Simulation summary

* bare TiN(100), reaction [C4H9S]* + MoCp2H2 → H* + [C4H9S]MoH(C5H5)2 (MoCp2H2 = bis(cyclopentadienyl)dihydridomolybdenum) at a full inhibitor layer of butanethiol (bound by BuSH → C4H9S* + ½ H2; 5.6 per nm²), less one molecule per cell,, 1.78 nm² cell: optB88-vdW//r2SCAN+rVV10 (remark: not checked against measurements; other bonds change too; the reference layer relaxed to a lower form) reaction energy to the adsorbed products, relative to the separated reactants 0.94 eV, ΔE_rxn (separated reactants → separated products) 2.23 eV
* atomic H adsorbed on Mo(110) precovered with 2.3 PhEt per nm², 1.75 nm² cell, PhEt: ethylbenzene: optB88-vdW//rev-vdW-DF2 (remark: the same calculation in rev-vdW-DF2 missed its lab check on clean surfaces) energy of formation from H2(g) -0.64 eV
* orthorhombic Rb3Au7 in Cmmm, structure optimized with r2SCAN, axes chosen so that b > c > a: HSE06 + Boltzmann transport with a constant mean free path (remark: the same calculation in r2SCAN missed its lab check; so anisotropic that a polycrystal's value can lie far from the mean) apparent carrier concentration from the magnitude of the mean Hall coefficient at 295 K 5.04 ×10²² cm⁻³, μH/λ at 295 K (mean free path λ in nm) 0.350 cm²/Vs
* CoCp(CO)2 adsorbed on bare amorphous InGaZnO4, 0.86 intact molecules per nm²: RPBE-D3//r2SCAN+rVV10 (remark: not checked against measurements; one small patch, and a learned potential made the glass; a bond of the surface opens) binding energy to the surface (negative if bound) -1.78 eV
* OH-terminated amorphous Al2O3 (7.2 OH nm⁻²), tetrakis(dimethylamido)hafnium adsorbed on a full inhibitor layer of (dimethylamino)trimethylsilane (bound by SiMe3(NMe2) + H* → SiC3H9* + C2H7N; 2.7 per nm²), less one molecule per cell,, 1.11 nm² surface unit cell: r2SCAN+rVV10 (remark: not checked against measurements; one patch of a glass that a learned potential made; the slab has a lower form) molecular ΔE_ads (negative for binding) -1.05 eV
* c-silicon, Al_{Si}-Al_{Si} associate, charge -1, spin 1/2, about D3d symmetry, nucleus: Al with 3 Si at 2.40 to 2.41 Å and 1 Al at 2.64 Å, part of the defect and with the most spin, mean of 2 alike: r2SCAN on HSE06 geometries (remark: the isotropic part lacks core polarization) ²⁷Al isotropic hyperfine coupling constant 59.7 MHz, ²⁷Al anisotropic hyperfine constant b (A∥ = a + 2b) 32.2 MHz
* wz-Al0.75Sc0.25N with a cation-site Y concentration of 16.7%, σ = 0, single SQS configuration, Al28Sc12Y8N48: HSE06 (remark: the same calculation in r2SCAN+rVV10 missed its lab check) electromechanical coupling coefficient k_t² 21.4 %
* ionization equilibrium [Fe(C4H4O6)(H2O)4]⁺ ⇌ H⁺ + [Fe(C4H3O6)(H2O)3] + H2O in aqueous media, ligand, in any protonation state: L-tartrate: PBE0-D3(BJ)/SMD//B3LYP-D4 with no outer waters and a literature proton hydration energy (remark: the same calculation in ωB97M-V/SMD missed its lab check; the method's mean absolute error on like measurements is 4.1 log units) acid ionization constant (pK_a) at 25 °C 0.5
* amorphous In-Ga-Zn-O (In:Ga:Zn = 4:2:3), O atom (bonded to 1 In and 2 Zn; 3.71 Å from the defect) at an O vacancy holding one H (charge -1; as H on metal; the missing O was bonded to 2 In and 2 Zn; nearest metals Zn at 1.8 Å, Zn at 1.9 Å, In at 2.1 Å, In at 2.5 Å and Zn at 3.6 Å): r2SCAN (remark: such values missed their lab check; a learned potential made the glass; it may ionize in a larger cell; metals trap two of the electrons, and in HSE06 such forms are almost never as stable as charge +1) ¹⁷O NMR quadrupolar coupling parameter C_Q 5.04 MHz, electric field gradient asymmetry parameter 0.55
* CO(ads) on Ir(111): rev-vdW-DF2 nearest surface Ir distance from adsorbate C 1.84 Å, C–O bond distance in the adsorbate 1.16 Å
* LiSrGe2 in Pnma, r2SCAN structure, axes b < a < c: PBEsol ballistic-limit conductance per cross-sectional area, current crossing the (111) plane 0.281 ×10¹⁵ S/m²
* polar Pca2₁ ZrO2 containing Sr on 3.12% of cation sites together with compensating O-site vacancies on 1.56% of O sites, (001) thin film, in-plane biaxial strain +1%, one Zr31SrO63 quasirandom supercell, homogeneous ferroelectric switching along the polar/spacer layer-exchange path: LDA (remark: not checked against measurements) end-point energy difference of the switching path (final minus initial) at fixed dopant arrangement 19.3 meV per formula unit, Psp (half the switching charge along c) 48.8 μC/cm²
* BHOH(ads) on Ru(0001): rev-vdW-DF2 (remark: this method missed its lab check; a bond is so stretched that an adsorbate may be little more than its pieces) formation energy relative to BH3(g), H2O(g) and H2(g) -3.16 eV
* gaseous WBr4, name: tungsten tetrabromide: ωB97M-V//ωB97X-D3(BJ) (remark: the singlet is spin-contaminated, so the true gap is probably about twice this) triplet-to-singlet electronic energy change 0.31 eV
* α-cristobalite SiO2(101) with 4.9 single Si-OH groups per nm², reaction O-Hf(OMe)3* + H2S → O-Hf(OMe)2(SH)* + MeOH (co-reactant's ligand exchange; following O-H* + Hf(OMe)4 → O-Hf(OMe)3* + MeOH; the grafted Hf is bonded to one O and one OH of the surface), surface cell area 1.63 nm²: ωB97M-V//r2SCAN+rVV10 (remark: not checked against measurements) precursor-state adsorption energy before reaction (negative = bound) -0.45 eV, ΔE_rxn from the separated reactants to the separated products 0.29 eV, ΔE_rxn from the separated reactants to the adsorbed products, prior to desorption -0.59 eV, desorption energy of the gaseous product 0.88 eV
* gas-phase dissociative ionization e⁻ + Ti(NH2)2(NMe2)2 → Ti(NH2)2(NMe2) + NMe2⁺ + 2 e⁻: r2SCAN-D4//ωB97X-D3(BJ) (remark: not checked against measurements; a ground state's spin is unsure; the ion is taken intact, though it has a lower isomer) thermodynamic threshold energy at 0 K 11.82 eV